First-principles data

crystal	space group	system	method	calculated band gap [eV]
(101)-oriented Zn$_4$Ni$_5$Ir surface	P4/mmm	10.4 Å slab	HSE06	0.00